Computed values

crystal  space group  functional  remark  theoretical least direct gap [eV]
YPrO3  #62  HSE  4f levels left out  6.26